Calculated properties

Compound & Symmetry & System & Theory & Remark & Result \\
\hline
SiH2(SiH3)-SiH3 + HO2⁻ reaction in water (Si–Si bond oxidation, silicon cluster model) & - & with 6 extra water molecules treated explicitly, 1 mol L⁻¹ etchant, oxidation via a multistep mechanism & ωB97M-V/SMD//B3LYP-D4 & this method missed its lab check & effective activation Gibbs energy at 25 °C (maximum rise above the lowest preceding minimum, reactants included) 58.1 kJ mol⁻¹; log10 k (Eyring, per bond, k in s⁻¹, 25 °C, 1 M etchant) 2.6; log_10 of the per-bond second-order Eyring rate constant (M⁻¹ s⁻¹) at 25 °C in the dilute limit 2.6 \\
SiH3CH3 adsorbed on Si-terminated CoSi2(111) precovered with 1.3 iPr-amd per nm² & - & 1.49 nm² cell, iPr-amd: N,N'-diisopropylacetamidinate & rev-vdW-DF2 & this method missed its lab check on clean surfaces; the clean surface's cell may differ in width & adsorption energy difference from the bare surface (positive if weaker) 0.01 eV \\
perovskite CaTiO3 with 1 Bi_Ca and 1 Na_Ca substitutions in 8 formula units & - & lowest-energy configuration found, zero stress, space group Pm & r²SCAN+rVV10 & not checked against measurements & ⟨Ca–X⟩ bond length 2.467 angstrom; length of the shortest bond to any calcium atom 2.318 angstrom; effective CN of Ca atoms 7.7; largest calcium shift from the ideal position 0.29 angstrom; ⟨Bi–X⟩ bond length 2.462 angstrom; length of the shortest bond to any bismuth atom 2.361 angstrom \\
diffusion of the pair of substitutional As and a vacancy on Si sites along the (114)[1-10] symmetric tilt grain boundary in C11b WSi2 & - & - & DFT (r2SCAN) & not checked against measurements & ΔE_seg (reference: same defect in bulk WSi2, negative = segregation favored) -2.15 eV \\
bare hexagonal La2O3(0001) & - & O atom (bonded to C, and to 2 La of the surface) of intact adsorbed acetic acid, coverage 0.83 per nm² & PBEsol ΔSCF on r²SCAN+rVV10 geometries & its lab check passed, but had no case like this; at best metastable, as a reacted form is lower; a little less sure, as it converged slowly & BE(O 1s) relative to E_vac of the surface prior to adsorption (single-line experimental calibration) 535.03 eV \\
HfSiO4 & I41/amd, no. 141 & La atom occupying a Hf lattice site, charge 0, spin 1/2, about C1 symmetry, nucleus: O with 1 Si at 1.64 Å and 2 Hf at 2.12 to 2.27 Å, 2.7 Å from the atom with the most spin & hybrid DFT (HSE06) & the defect's images may have set the spin's place & principal component of A(¹⁷O) with the smallest absolute value -3.14 MHz; ¹⁷O A-tensor eigenvalue of intermediate magnitude -3.19 MHz; principal component of A(¹⁷O) with the largest absolute value -9.66 MHz; core-polarisation term of the isotropic ¹⁷O HFCC 1.53 MHz \\
H2* → 2 H* on acac-precovered Mo(321) (2.4 acac/nm²) & - & 1.67 nm² cell, acac: acetylacetonate & r²SCAN+rVV10//rev-vdW-DF2 & not checked against measurements; it may split as it lands & reaction energy with each species adsorbed separately -1.33 eV \\
hydrolysis of the Hf–O bond in the HfO2 cluster model Hf(OH)3-OHf(OH)3 by H2O in aqueous solution & - & 1 extra explicit H2O, pure water, hydrolysis & ωB97M-V/SMD//B3LYP-D4 & this method missed its lab check; includes the metal's uptake of water; the metal may hold too few waters; forms with a further bridge, which can be much lower, were left out & relative electronic energy of the pre-reactive complex (separated reactants set to zero) -93.8 kJ mol⁻¹; Eel(TS) − ΣE_el(isolated reactants) for Hf–O cleavage -45.5 kJ mol⁻¹; electronic energy of the product complex relative to the isolated reactants -46.4 kJ mol⁻¹ \\
BN(C(CH3)(NCH3))(CH3)* → Me-amd* + B* on Co(0001) & - & Me-amd: N,N'-dimethylacetamidinate & harmonic transition-state theory on RPBE//rev-vdW-DF2 & - & log10 of the forward rate constant in s⁻¹ at 200 °C -8.2; log10 of the forward rate constant in s⁻¹ at 300 °C -4.6; log10 of the forward rate constant in s⁻¹ at 400 °C -2.1; log10 kb (s⁻¹ per site, unit coverages) at 300 °C 10.0 \\
gaseous Zr(NMe2)3 & - & name: tris(dimethylamido)zirconium & G0W0@ωB97X-D3(BJ)//ωB97X-D3(BJ) & not checked against measurements & binding energy of occupied level 1 counted down from the HOMO, degenerate levels counted once 5.4 eV; binding energy of occupied level 2 counted down from the HOMO, degenerate levels counted once 7.9 eV; binding energy of occupied level 3 counted down from the HOMO, degenerate levels counted once 8.4 eV; binding energy of occupied level 4 counted down from the HOMO, degenerate levels counted once 10.9 eV; binding energy of occupied level 5 counted down from the HOMO, degenerate levels counted once 12.7 eV; binding energy of occupied level 6 counted down from the HOMO, degenerate levels counted once 13.0 eV \\
In2O3 in the amorphous state & - & O atom (bonded to 3 In; 3.30 Å from the defect) at an O vacancy holding two H (charge +2; as one H on metal and a hydroxyl; the missing O was bonded to 3 In; nearest metals In at 2.2 Å, In at 2.3 Å, In at 2.4 Å, In at 3.2 Å and In at 3.2 Å) & HSE06 on r²SCAN geometries & such values missed their lab check; a learned potential made the glass & ¹⁷O C_Q 4.09 MHz \\
InGaZnO4 & P2/m & Re on Ga's site, Ga and Zn ordered in rows, charge +2, spin 1, about Cs symmetry, nucleus: Re with 5 O at 1.81 to 2.10 Å, part of the defect and with the most spin & hybrid DFT (HSE06) & transition-metal guests' couplings missed their lab check; the orbital term is left out, and may be large & anisotropic ¹⁸⁷Re hyperfine constant b (A∥ = a + 2b) 117 MHz \\
amorphous Al2O3 on amorphous InGaZnO4 & - & added N atom (bonded to 1 H at 1.03 Å, 1 Ga at 1.92 Å, 1 Zn at 2.02 Å and 2 Al at 2.08 to 2.20 Å; 0.3 Å into the amorphous InGaZnO4 from the interface) at N on O's site with added H (charge 0; 0.7 Å into the amorphous InGaZnO4 from the interface) in a stack & HSE06 ΔSCF & atoms' shifts narrowly missed their lab check; one small model of the interface; includes a wider rearrangement of the stack & N 1s core-level binding energy referenced to the a-InGaZnO4 VBM (calibrated against one experimental line) 394.69 eV \\
Si–H hydrolysis of Si(OH)3-H (aqueous, H3PO4-assisted) & - & 3 added explicit waters, c(etchant) = 1 mol/L, along the associative path & ωB97M-V/C-PCM//B3LYP-D4 & this method missed its lab check & free energy of the pre-reaction complex with respect to the isolated reactants at 25 °C 16.6 kJ mol⁻¹; G(adduct intermediate) − G(separated reactants) at 25 °C 61.9 kJ mol⁻¹; G(TS2) − G(separated reactants) for Si–H cleavage with 4 H transfers at 25 °C 109.4 kJ mol⁻¹; ΔG(separated reactants → product complex) at 25 °C -51.4 kJ mol⁻¹ \\
B2H6 adsorbed on α-cristobalite SiO2(101) with 4.9 F per nm² & - & coverage 0.61 per nm², intact & r²SCAN+rVV10 & - & q_ads (Bader, net) 0.02 e; E_vac(after adsorption) − E_vac(before adsorption) -0.05 eV \\
4H-SiC & P63mc & Mg on Si's site next to Mg on Si's site, on the hexagonal site of Si and the quasi-cubic site of Si, net spin 2 μB at charge 0 and 3 μB at charge -1, in a metastable form at charge -1 & DD-r²SCAN & the spin is unsure; may be a broken-symmetry spin state; from an extrapolated curve; such barriers missed their lab check, and real ones can be far lower & classical hole-capture energy barrier from the crossing of the configuration-coordinate curves, initial charge -1 0.34 eV \\
gas-phase dissociation V(NtBu)I3⁻ → V(NtBu)I2⁻ + I & - & - & ωB97M-V//ωB97X-D3(BJ) & not checked against measurements; far from the other functionals; the double hybrid and the other functionals disagree & dissociation energy (T = 0 K) 2.53 eV \\
nitrogen adatom on free-standing single-layer 1T-PtS2 & - & - & r²SCAN+rVV10+SOC & the same atoms are lower as another defect; such values missed their lab check & donor level (+/0) above Ev -0.10 eV; donor level (+/0) below Ec 2.11 eV; (+1/0) transition level referenced to vacuum -6.70 eV; acceptor level (0/-) above Ev 1.14 eV; acceptor level (0/-) below Ec 0.87 eV; (0/-1) transition level referenced to vacuum -5.46 eV \\
ordered Ga0.25Al0.75P & P-43m, no. 215 & Zr atom occupying an Al lattice site, ordered alloy & hybrid DFT (HSE06) & less sure for a partly filled d or f shell; this method missed its lab check & donor level (+/0) above Ev 1.60 eV; donor level (+/0) below Ec 0.70 eV \\
ZnTe & - & P–Al defect pair (P_Te–Al_Zn), charge 0, C3v symmetry, local vibrational mode: the 6th highest of 6 found about its light atoms, mostly of atoms other than the defect's P and Al, degenerate, in a phonon gap & DFT (r2SCAN) & its lab check passed, but had no case like this; the defect has a further local mode, which wasn't calculated; further local modes may be missing & ω_harm 148 cm⁻¹ \\
ordered Hf0.5Zr0.5O2 & Pc, no. 7 & Ti–Mg defect pair (Ti_Hf–Mg_Hf), polar orthorhombic phase, Hf and Zr in alternate (001) planes, charge -1, spin 1/2, about C1 symmetry, nucleus: O with 2 Hf at 2.02 to 2.21 Å and 1 Zr at 2.16 Å, 2.64 Å from the atom with the most spin & hybrid DFT (HSE06) & this charge is never the stable one & spin-up minus spin-down p occupation in the atom's PAW sphere 0.052 electrons \\
Si & Fd-3m, no. 227 & interstitial Zr at the Frank partial of interstitial type, Burgers vector 1/3⟨111⟩, line along ⟨110⟩, fault plane (111), core structure: 5/7 ring, with every atom fourfold, one defect per 15.4 Å of line & HSE06 on r²SCAN geometries & the same calculation in r2SCAN missed its lab check & segregation energy from the bulk (charge state +1) to the dislocation core (charge state 0), Fermi level at mid-gap, sign chosen so that positive means attraction 1.66 eV; defect–dislocation interaction energy at defect charge q = +1, with attraction counted as positive 1.58 eV; defect–dislocation interaction energy at defect charge q = 0, with attraction counted as positive 2.03 eV \\
amorphous oxide of Ga and Zn in the atomic ratio 1:2 & - & O atom (bonded to 2 Ga and 1 Zn at 1.84 to 2.02 Å), pristine structure from quench run 7 & LAK on r²SCAN geometries & such values missed their lab check; a learned potential made the glass & ¹⁷O C_Q 4.28 MHz \\
monoclinic HfO2 & P21/c & Si on Hf's site next to interstitial Cu, charge 0, spin 1/2, about C1 symmetry, nucleus: O with 1 Cu at 2.08 Å and 3 Hf at 2.11 to 2.17 Å, 2.08 Å from the atom with the most spin & r²SCAN on HSE06 geometries & the sign means little, as η is near 1 & nuclear quadrupole coupling constant of ¹⁷O -2.01 MHz \\
the reactant complex of the gas-phase protolysis Rh(hfac)(CO)2 + HN(CH3)2 → Rh(N(CH3)2)(CO)2 + Hhfac & - & singlet; Hhfac: hexafluoroacetylacetone (enol), hfac: hexafluoroacetylacetonate & ωB97X-D3(BJ) & - & r_H–O (bond formed during the reaction) 2.17 angstrom; Mayer bond order of the H–O bond formed in the reaction 0.03 \\
Cl-doped ZnTe (F-43m, 2.8×10²⁰ cm⁻³, 1.56% of Te sites substituted) & - & without spin-orbit coupling, r2SCAN+rVV10 cell size and shape kept as before doping, periodically spaced neutral dopants & LAK on r²SCAN geometries & not checked against measurements & L-valley energy relative to the conduction band minimum in the undoped host 0.255 eV \\
second transition state in the aqueous cleavage of the Si-O bond of Si(OH)2-O in the ring Si(OH)2O(SiH2O)4 (a cluster model of SiO2) by HF with H3PO4 & - & 3 further explicit waters, etchant at 1 mol/L, its parts already together, associative path; at this point: H transfer & B3LYP-D4/C-PCM & - & internuclear distance of the scissile Si–O bond to the leaving group 1.838 angstrom; magnitude of the imaginary wavenumber 547 cm⁻¹ \\
amorphous phase of In-Ga-Zn-O with 3:1:1 cation stoichiometry & - & Ga atom (bonded to 4 O; 1.80 Å from the defect) at an O vacancy (charge +2; the missing O was bonded to 2 In and 1 Ga; nearest metals Ga at 1.8 Å, In at 2.0 Å, In at 2.5 Å, In at 3.4 Å and Zn at 3.5 Å) & LAK on r²SCAN geometries & such values missed their lab check; a learned potential made the glass; includes a lasting rearrangement of the glass & C_Q (e²qQ/h) of ⁷¹Ga 17.5 MHz \\
amorphous In-Ga oxide (In:Ga = 3:1) & - & In atom (bonded to 5 O; to 4 O without the defect; 2.99 Å from the defect) at interstitial H (charge -1; as a hydroxyl; nearest metals In at 2.6 Å, In at 2.6 Å, In at 3.0 Å, In at 3.0 Å and Ga at 3.2 Å) & LAK on r²SCAN geometries & such values missed their lab check, which had only other elements; a learned potential made the glass; it may ionize in a larger cell; metals trap two of the electrons, and in HSE06 such forms are almost never as stable as charge +1; includes a lasting rearrangement of the glass & ¹¹⁵In nuclear quadrupole coupling constant (C_Q) 305 MHz \\
amorphous oxide of In and Ga in the atomic ratio 1:2 & - & Ga atom (neighbours O at 1.86, 1.88 and 1.94 Å; H at 1.54 Å; nearest metal Ga at 3.12 Å; 1.54 Å from the defect) at interstitial H (charge -1; as H on metal; nearest metals Ga at 1.5 Å, Ga at 2.5 Å, Ga at 3.0 Å, Ga at 3.1 Å and Ga at 3.3 Å) & HSE06 ΔSCF on r²SCAN geometries & not checked against measurements; a learned potential made the glass; usually not the lowest form at this charge; without the cell's charged background, about 0.2 eV higher per unit of positive charge & Ga 2p core-level binding energy shift relative to the Ga average in the defect-free film -0.35 eV \\
amorphous Ga-Zn oxide (Ga:Zn = 2:1) & - & O atom (bonded to 2 Ga and 1 Zn at 1.83 to 1.97 Å) (the higher in coupling of 2 such), defect-free, quenched sample 4 & r²SCAN with semicore states & such values missed their lab check; a learned potential made the glass & ¹⁷O C_Q 5.84 MHz \\
short-circuited capacitor of tetragonal P4mm PbZr0.5Ti0.5O3(001) with Rh-terminated RhAl(001) electrodes & - & 17 cation planes thick, ending in (Zr,Ti)O2, ordered alloy, CsCl-type RhAl strained to fit the film, abrupt single-domain model, at the interface that the polarization points toward & r²SCAN+rVV10 & not checked against measurements; the electrode is strained by up to 5.2% & surface density of contacts between the film's O and the electrode's Rh 12.6 per nm²; d_min(O_film–Rh_electrode) 2.20 angstrom; mean contact distance between the film's oxygen and the electrode's rhodium atoms 2.20 angstrom; surface density of contacts between the film's Ti and the electrode's Rh 12.6 per nm²; d_min(Ti_film–Rh_electrode) 2.74 angstrom; mean contact distance between the film's titanium and the electrode's rhodium atoms 2.74 angstrom \\